r²SCAN gives hexagonal FeBi [P63/mmc, hexagonal] a total magnetic moment per atom of 1.36 Bohr magnetons per atom. r²SCAN gives orthorhombic TaRh6In5 [Cmmm, orthorhombic] a formation energy from the elements of -0.53 eV atom⁻¹. r²SCAN predicts that hexagonal Ni2Pb [P63/mmc, hexagonal] has a D_calc of 12.24 g/cm^3, a decomposition energy (negative if stable) of 275 meV/atom, an atomization energy per atom of 3.75 eV atom⁻¹ and a DOS(E_F) of 0.67 per eV per atom. HSE gives Ba(O2)2 [P-1] a calculated smallest direct gap of 2.39 eV, a D_calc of 3.87 g/cm^3 and a decomposition energy (negative if stable) of 70 meV/atom.